First-principles data

TaYBr<sub>8</sub> (space group P2) was studied in PBE+D3(BJ), where its calculated density equals 4.641 g/cm³, its mean distance to the closest neighbouring atom equals 2.552 Å, its a-axis length equals 6.562 Å, its b lattice parameter equals 7.788 Å, its cell length c equals 6.611 Å and its cell angle beta (conventional cell) equals 105.7 degrees.

ordered Ba<sub>0.5</sub>Sr<sub>0.5</sub>Zr<sub>0.5</sub>Ti<sub>0.5</sub>O<sub>3</sub> (space group F-43m) was studied in PBEsol, where its calculated density equals 5.753 g/cm³, its mean distance to the closest neighbouring atom equals 2.157 Å, its a-axis length equals 8.098 Å, its average distance between Ba and its 12 nearest neighbours equals 2.864 Å and its average distance between Sr and its 12 nearest neighbours equals 2.864 Å.

Within PBE, ordered Zn<sub>0.5</sub>Cd<sub>0.5</sub>Se (space group P-4m2) is found to have a calculated density of 5.247 g/cm³, a mean distance to the closest neighbouring atom of 2.546 Å, an average distance between Cd and its 4 nearest neighbours of 2.668 Å and an average distance between Zn and its 4 nearest neighbours of 2.505 Å.

RuPt3 (space group Imm2) was studied in PBEsol, where its calculated density equals 19.45 g/cm³, its mean distance to the closest neighbouring atom equals 2.716 Å, its a-axis length equals 2.726 Å, its b lattice parameter equals 9.063 Å, its cell length c equals 4.743 Å and its average distance between Ru and its 12 nearest neighbours equals 2.740 Å.

Within PBE, ordered Al<sub>0.75</sub>Ga<sub>0.25</sub>As (space group P-43m) is found to have a calculated density of 3.969 g/cm³, a mean distance to the closest neighbouring atom of 2.481 Å, an a-axis length of 5.733 Å, an average distance between Al and its 4 nearest neighbours of 2.480 Å and an average distance between Ga and its 4 nearest neighbours of 2.491 Å.

Within PBE, SnGeO4 (space group Pmn21) is found to have a calculated density of 6.335 g/cm³, a mean distance to the closest neighbouring atom of 1.963 Å, an a-axis length of 3.093 Å, a b lattice parameter of 9.339 Å, a cell length c of 4.634 Å and an average distance between Ge and its 6 nearest neighbours of 1.949 Å.

Within PBEsol, ordered PtAl<sub>1.5</sub>Ga<sub>0.5</sub> (space group Pn-3m) is found to have a calculated density of 8.757 g/cm³, a mean distance to the closest neighbouring atom of 2.554 Å, an a-axis length of 5.897 Å, an average distance between Ga and its 4 nearest neighbours of 2.554 Å and an average distance between Al and its 4 nearest neighbours of 2.554 Å.

Hf2GeSiO8 (space group Imm2) was studied in PBEsol, where its calculated density equals 7.653 g/cm³, its mean distance to the closest neighbouring atom equals 1.861 Å, its a-axis length equals 6.441 Å, its b lattice parameter equals 6.511 Å, its cell length c equals 6.062 Å and its average distance between Hf and its 6 nearest neighbours equals 2.062 Å.